PBE gives TiMoGe$_2$ [P-6m2] a DOS within ~0.2 eV of E$_F$ of 0.588 states/eV per atom, an average Fermi velocity of 3.621 10⁵ m/s, a modulus of rigidity (Hill average) of 71.47 GPa, a Young's modulus E in the Hill approximation of 184.0 GPa, a stiffness matrix element C11 of 196.9 GPa and a stiffness matrix element C12 of 85.55 GPa.
SCC-DFTB (tight binding) predicts that a (0001)-oriented surface of 4H hexagonal Ag (film thickness 4.7 Å) has a DOS within ~0.2 eV of E$_F$ of 0.354 states/eV per atom.
WC predicts that a (10-10)-oriented surface of delta′-NbN [P6$_3$/mmc] (film thickness 5.0 Å) has a DOS within ~0.2 eV of E$_F$ of 0.603 states/eV per atom.
AM05 predicts that a slab cut parallel to the (111) plane of Au (roughly 12 Å in thickness, outermost Au sites occupied by Fe) has a DOS within ~0.2 eV of E$_F$ of 1.038 states/eV per atom, a spin polarization near E$_F$ of -69.26 % and a largest local spin magnetic moment μ$_{spin}$ of 3.054 μB.
PBEsol predicts that a (11-20)-oriented surface of hexagonal TaB$_2$ (film thickness 7.7 Å) has a DOS within ~0.2 eV of E$_F$ of 0.238 states/eV per atom.
LDA predicts that a sheet of HfZrTaSe6 [P312] (2 layers) has a DOS within ~0.2 eV of E$_F$ of 0.389 states/eV per atom.
LDA predicts that a (101)-oriented surface of Ni$_2$B [I4/mcm] (film thickness 4.9 Å) (remark: doubtful) has a DOS within ~0.2 eV of E$_F$ of 0.566 states/eV per atom.
LDA predicts that Hf$_2$CN [P-3m1] has a DOS within ~0.2 eV of E$_F$ of 0.288 states/eV per atom and an average Fermi velocity of 5.513 10⁵ m/s.